DFT results

AgCuHgGeSe4 (I-4), -1% biaxial strain in the (100) plane
functional: PET-MAD-S 1.6+D3(BJ) (machine-learned potential)
remark: without LO-TO splitting
maximum zone-center phonon frequency (no LO-TO splitting): 257 1/cm

ZrRhAl5 (P4/mmm)
functional: DFT-HSE06
remark: without LO-TO splitting
maximum zone-center phonon frequency (no LO-TO splitting): 357 1/cm